First-principles data

Compound; Space group; System; Theory; Remark; Result
β-SiB3; -; arsenic replacing silicon (As_Si), site 8i at 0.23 0.25 0.56, in the growth that favours it most; r2SCAN with HSE06 band edges; -; "E_form at the VBM (q = +1) -0.35 eV; E_form at the VBM (q = 0) 1.57 eV"
Be2SrN2; I4/mcm, #140; lithium replacing beryllium (Li_Be); r2SCAN with HSE06 band edges; further charges may be stable; "E_ZPL (electron capture, initial charge 0) 2.05 eV; Franck-Condon shift d_FC for capture of an electron by a center of charge 0 0.55 eV; mean phonon energy of the q → q − 1 electron-capture transition with q = 0 80 meV; HR factor S, lower limit (e⁻ capture, charge state 0) 6.9; classical barrier for electron capture by multiphonon emission at a center of charge 0 1.02 eV; peak emission energy E_em for electron capture at charge 0 (if radiative) 1.50 eV"
AlGaAg2S4; I-4, #82; sulfur-site vacancy (V_S); r2SCAN with HSE06 band edges; -; emission FWHM at room temperature for hole capture in charge state -1 0.33 eV
CoZnMgF6(10-10) slab; P-31c, #163; ZnCoF4-terminated, with Mg2F4 beneath; r2SCAN+U; -; surface energy σ 0.92 J/m2